Simulation summary

Compound & Space group & Case & Method & Remark & Result \\
\hline
BaBiO$_6$SrTa & Cm, no. 8 & - & HSE & - & calculated smallest direct gap 3.793 eV \\
BeZn4S4Te & R3m & - & MACE-MPA-0 (machine-learned potential) & - & formation energy -0.71 eV/atom \\
C$_2$HfNNb$_2$ & P3m1, no. 156 & - & GGA-PBEsol & - & volume 11.2 Å³/atom \\
ordered W$_{0.5}$Mo$_{0.5}$S$_{1.75}$Se$_{0.25}$ & P3m1, no. 156 & +0.75% equibiaxial strain in (0001) & HSE06+D3(BJ) & - & calculated band gap 0.99 eV \\
FrLuTe2 & P63/mmc & - & GGA-PBEsol & - & volume 37.3 Å³/atom \\
Pt$_2$SnSrTi & I$\bar{4}$m2, no. 119 & - & r²SCAN & - & density 9.925 g/cm³; mean distance to the nearest neighbour 2.784 Å; lattice constant a 4.291 Å; lattice constant c 11.71 Å; mean distance from the Sn site to its 4 nearest neighbours 2.686 Å \\
As$_3$Hf$_2$Pb & P$\bar{4}$m2, no. 115 & - & HSE & - & density of states within about 0.4 eV of the Fermi level 0.359 states/eV per atom \\
ZnHfO3 & R-3 & - & GGA-PBEsol & - & elastic constant C33 222.4 GPa; elastic constant C44 26.65 GPa; Poisson's ratio (Hill average) 0.391; longitudinal speed of sound in a polycrystal 5.118 km/s; transverse speed of sound in a polycrystal 2.168 km/s; elastic Debye temperature 323.8 K \\
BBaF$_2$InO$_3$ & P6$_3$/m, no. 176 & - & PET-MAD-S 1.6+D3(BJ) (machine-learned potential) & - & elastic constant C44 37.04 GPa; Poisson's ratio (Hill average) 0.290; longitudinal speed of sound in a polycrystal 4.716 km/s; transverse speed of sound in a polycrystal 2.566 km/s; elastic Debye temperature 361.7 K \\
CaIn$_4$La & Imm2, no. 44 & [100] axis strained uniaxially by -3% & r²SCAN+D3(BJ)-ATM & - & volume 27.2 Å³/atom \\
ordered AlP$_{0.5}$As$_{0.5}$ & R$\bar{3}$m, no. 166 & +0.8% equibiaxial strain in (0001) & HSE & - & density of states within about 0.2 eV of the Fermi level 0.242 states/eV per atom; energy relative to the unstrained cell 1.442 meV/atom; mean in-plane stress, positive in tension 1.577 GPa \\
Ag$_2$CS$_3$ & P2$_1$/m, no. 11 & - & r²SCAN+D3(BJ) & without LO-TO splitting & highest zone-center phonon 931 cm-1 \\